Computed values

Q: What does PBEsol ΔSCF on r²SCAN+rVV10 geometries give for a surface Ga atom (bonded to 3 As, and to 2 O of the adsorbate; 2.1 Å below the adsorbate-free surface's top heavy atom) beside reacted O3 (split into O2 (on As and Ga) and O (on As and Ga)) on bare In0.5Ga0.5As(110) (coverage 0.69 per nm²) (remark: its lab check passed, but had no case like this; the alloy is an ordered stand-in; its calibration, in a metal, may not carry over; other products may be lower)?
A: The Ga 2p3/2 binding energy (referenced to the vacuum level of the adsorbate-free surface, calibrated to one measured line) is 1121.70 eV.